crystal & symmetry & observed & theory & ΔE$_{f}$ [eV per atom] \\
\hline
IrSi3P3 & R3m & - & r2SCAN & -0.42 \\
NaNiCrCl$_{6}$ & P$\bar{3}$1c, trigonal & - & PBE & -1.02 \\
TiVO$_{4}$ & Imm2, orthorhombic & - & r2SCAN+rVV10 & -2.98 \\
Ca4Cu3Zn5 & Pm & - & r2SCAN & -0.22 \\
Mn7O12 & C2/m & - & r2SCAN & -2.02 \\
Eu$_{2}$(CN$_{2}$)F$_{2}$ & P$\bar{3}$m1, trigonal & - & r2SCAN & -2.29 \\
K2SO4 & P63mc & K2SO4 (arcanite, Pnma): formation enthalpy = -1437.8 kJ/mol (298 K) & r2SCAN & -2.01 \\
ordered SiSb$_{0.5}$As$_{0.5}$ & R3m, rhombohedral & - & r2SCAN & 0.04 \\
Pb$_{3}$WO$_{6}$ & R$\bar{3}$, rhombohedral & - & r2SCAN & -1.68 \\
platinum(II) bromide & P2$_{1}$/c, monoclinic & PtBr2 (phase not stated): formation enthalpy = -82 kJ/mol (298 K) & r2SCAN+rVV10 & -0.26 \\
diiron arsenide & Pbcm, orthorhombic & - & r2SCAN & 0.11 \\
Th$_{2}$Sn & I4/mcm, tetragonal & - & r2SCAN & -0.51 \\
NaCo2(PO4)2 & P1 & - & r2SCAN & -1.97 \\
CsAgCl$_{3}$ & I4/mmm, tetragonal & - & PBE & -1.14 \\
TiVNi6 & P63/mmc & - & r2SCAN & -0.32 \\
Ti$_{7}$In$_{2}$B$_{10}$ & P$\bar{6}$m2, hexagonal & - & PBE & -0.89 \\
SmOsSi3 & I4mm & - & PBE & -0.61 \\
Sr$_{4}$SiI$_{4}$ & C2/m, monoclinic & - & r2SCAN & -1.48 \\
Y$_{3}$RhTe$_{4}$ & R3m, rhombohedral & - & r2SCAN+rVV10 & -1.45 \\
LiPt & P$\bar{6}$m2, hexagonal & - & PBE & -0.61 \\
AcCuOS & P4/nmm & - & r2SCANh & -2.29 \\
Nb$_{3}$S$_{7}$ & P$\bar{6}$, hexagonal & - & r2SCAN & -0.94 \\
LiLaTi2O6 & R3 & - & r2SCAN & -3.32 \\
Y$_{3}$ScO$_{6}$ & R$\bar{3}$, rhombohedral & - & PBE & -3.57 \\
Pb2ZnSi2O7 & P-421m & - & r2SCAN & -2.25 \\
RbMo3O6S2 & C2/m & - & r2SCAN & -1.78 \\
La2IrBr2 & P-3m1 & - & r2SCAN+rVV10 & -1.56 \\
sodium zinc phosphate & Imma, orthorhombic & - & r2SCAN & -2.18 \\
BaIn$_{2}$ & Imma, orthorhombic & - & r2SCAN & -0.66 \\
BaMnIrO$_{6}$ & P312, trigonal & - & r2SCAN+U & -1.80 \\
CuFeCl$_{4}$ & P$\bar{4}$2c, tetragonal & - & r2SCAN & -0.98 \\
Hg2AuGaO4 & P2/m & - & r2SCAN & -0.73 \\